First-principles data

When the gas-phase oxygen transfer Ru(CH2CHCHCH2)(CO)2 + N2O → RuO(CH2CHCHCH2)(CO)2 + N2 is calculated with r²SCAN-D4//ωB97X-D3(BJ) (remark: the same calculation in ωB97M-V missed its lab check on transition metals' reaction enthalpies), the ΔHr(T = 298 K) is -101.5 kJ mol⁻¹.

When Al(CH3CH(CH2)CH3)(dmap) adsorbed on Al-terminated NiAl(100) (dmap: 1-dimethylamino-2-propoxide) is calculated with rev-vdW-DF2 (remark: this method missed its lab check), the ΔE_form, energy zero set by solid Al and CH₄, H₂O, NH₃ and H₂ gases is 3.37 eV.

We ran HSE06 hybrid DFT on the F–F complex (F_O–Fᵢ) in ZnGaInO₄ (P2/m) (ordered-cation cell, O site, neighbours 2 Ga + 2 Zn, d_avg = 1.99 Å, M = 2 μB (q = +2), M = 1 μB (q = +1), metastable at q = +1) and found that its mass-weighted atomic displacement between the relaxed +2 and +1 charge states is 3.30 amu^½ Å and its max. atomic displacement, +2/+1 is 0.21 angstrom.

We ran r²SCAN on r²SCAN+rVV10 geometries on a C atom (bonded to H and 2 O) of intact adsorbed HCOOH on amine-functionalized monoclinic HfO₂(001) bearing 3.8 bridging NH₂ and 3.8 bridging OH groups per square nanometer (surface concentration Γ = 0.95 nm⁻²) (remark: the surface is metastable, as it has a lower form; at best metastable, as a reacted form is lower) and found that its initial-state Bader charge of C (no core hole) is 1.64 e.

When the reaction In(CH3)3(g) + H* → In(CH3)2* + CH4(g) (exchange with a surface group; the molecule's C atom bonds to the surface group's H atom, and the rest of the molecule stays on the surface) at a surface N atom on H-covered InN(000-1) (H on three top atoms in four, 1.30 nm² cell) is calculated with transition-state theory on r²SCAN+rVV10 (remark: not checked against measurements), the log10 of the reaction rate per free site in s⁻¹ from the gas at 1 Torr and 400 °C is 3.7, the log10 of the reaction rate per free site in s⁻¹ from the gas at 1 Torr and 550 °C is 3.2, the log10 of the reaction rate per free site in s⁻¹ from the gas at 1 Torr and 700 °C is 2.9, the log10[k(400 °C)/s⁻¹], starting from the adsorbed state is 4.1, the log10[k(550 °C)/s⁻¹], starting from the adsorbed state is 5.9 and the log10[k(700 °C)/s⁻¹], starting from the adsorbed state is 7.2.

When the bond-breaking step that turns adsorbed SiICH₂CHCH₂ into adsorbed SiCH₂CHCH₂ plus iodine adatom on Co/Si-terminated CoSi₂(110) is calculated with optB88-vdW//rev-vdW-DF2 (remark: not checked against measurements; the surface itself rearranges), the reaction energy for separately adsorbed reactants and products is 0.15 eV.

We ran r²SCAN ΔSCF on r²SCAN+rVV10 geometries on a Si atom (bonded to 2 O and 2 C) of intact adsorbed SiMe2(OMe)2 on pristine Cu(111) (surface concentration Γ = 1.14 nm⁻²) (remark: not checked against measurements; the hole is probably overscreened in this small cell) and found that its core-level Si 2p3/2 binding-energy shift (relative to Si bonded to 2 O and 2 C in gaseous SiMe2(OMe)2, after adding the adsorbate-free surface's work function) is 0.34 eV and its final-state (screening) part of the Si 2p3/2 shift (relative to Si bonded to 2 O and 2 C in gaseous SiMe2(OMe)2, after adding the adsorbate-free surface's work function) is -1.68 eV.

When fluorinated anatase TiO2(001), with 4.7 terminal F per nm², after replacing 0.8 O per nm² by 2 F each (1.28 nm² cell) is calculated with RPBE//r²SCAN+rVV10 (remark: a rebuilt layer, which a real surface needn't reach), the shift of the vacuum level from the unmodified surface, relative to the potential deep in the slab is 0.07 eV.

When the exchange reaction Pt(CH₂CHCH₂)₂(g) + GeH₄(g) → PtH(CH₂CHCH₂)(g) + GeH₃CH₂CHCH₂(g) is calculated with PW6B95-D3(BJ)//ωB97X-D3(BJ) (remark: not checked against measurements), the H(TS) − ΣH(isolated starting reactants) at 298 K for step 2 of 2 on the singlet path is 79.7 kJ mol⁻¹.

We ran r²SCAN+rVV10 with HSE06 band edges on W at an interstitial site (Wᵢ) in Al₄Sb₃As (P-43m) (ordered alloy, under the most favorable growth conditions for the defect, Δμ_W = 0 eV relative to the elemental phase) (remark: a lower state may be missing; the defect may not keep this charge in a larger cell; not checked against measurements) and found that its E_form at the VBM (q = -1) is 5.65 eV.

When Ti on Al's site in Ga3AlP4 (P-43m) (an ordered alloy, in the growth that favours it most, with chemical potentials relative to the elements of -1.6 eV for Ti and -0.45 eV for Al) is calculated with r²SCAN with HSE06 band edges (remark: not checked against measurements), the E_form at the VBM (q = +1) is 1.10 eV, the E_form at the VBM (q = 0) is 2.08 eV, the E_form at the VBM (q = -1) is 3.75 eV and the midgap formation energy is 2.08 eV.

When the reaction Ta(CH3)3Cl2* → Ta(CH3)3Cl* + Cl* on Al-terminated Al3Ta(110) precovered with 17.2 H per nm² (1.4 nm² cell) is calculated with rev-vdW-DF2 (remark: this method missed its lab check on clean surfaces' barriers; the barrier may be too high, as the path starts above the reactants' lowest state; the surface itself rearranges; the layer rearranges into a higher form than its reference, and a lower one may exist; the search may have missed a lower arrangement of the layer; may include a further rebuilding of the surface; any barrier to entering the layer is left out), the TS energy vs. gas-phase reactant is 0.11 eV.

We ran r2SCAN meta-GGA on an O atom (of a hydroxyl; neighbours Ga at 1.90 Å (which has 3 O), Ga at 1.94 Å (5 O); H at 0.973 Å; 0.97 Å from the defect) at interstitial H (charge -1; as a hydroxyl; nearest metals Ga at 2.5 Å, Ga at 2.6 Å, In at 2.8 Å, In at 3.0 Å and In at 3.1 Å) in amorphous ternary oxide containing indium and gallium in a mole ratio of 1 to 2 (remark: not checked against measurements; a learned potential made the glass; metals trap two of the electrons, and in HSE06 such forms are almost never as stable as charge +1; includes a lasting rearrangement of the glass; without the cell's charged background, about 0.2 eV higher per unit of positive charge; with the core hole its sign may differ) and found that its initial-state O 1s core-level binding energy shift relative to the O average in the defect-free film is 0.46 eV and its initial-state oxygen 1s core-electron binding energy minus that of the same atom without the defect is 1.42 eV.

When the reaction O-SiMe2Cl* + H2O → O-SiMe2(OH)* + HCl (co-reactant's ligand exchange; following O-H* + SiMe2Cl2 → O-SiMe2Cl* + HCl; the grafted Si is bonded to one O of the surface) on amorphous SiO2 with 4.1 OH per nm² (1.45 nm² cell) is calculated with r²SCAN+rVV10 (remark: one patch of a glass that a learned potential made; so low a frequency is only rough), the TS imaginary frequency (lower bound) is 54 cm^-1.

When N at an interstitial site (Nᵢ) in TiRu (Pm-3m) (in 1 bar NH₃ + 1 bar H₂, provided no compound precipitates) is calculated with r2SCAN meta-GGA (remark: not checked against measurements; beyond the dilute limit, so only a formal value), the log10 of the nitrogen solubility (atoms per host atom) at 800 °C is -0.5.

We ran LAK ΔSCF on r²SCAN geometries on an O atom (neighbours Ga at 1.87 Å (which has 5 O), In at 2.17 Å (5 O), In at 2.21 Å (6 O), In at 2.30 Å (5 O); 2.55 Å from the defect) at an O vacancy holding two H (charge 0; as two H on metals; the missing O was bonded to 3 In and 1 Ga; nearest metals In at 2.1 Å, Ga at 2.2 Å, In at 2.3 Å, In at 2.4 Å and In at 3.3 Å) in amorphous ternary oxide containing indium and gallium in a mole ratio of 3 to 1 (remark: not checked against measurements; a learned potential made the glass) and found that its O 1s BE shift vs. mean O BE of the defect-free film is -0.17 eV.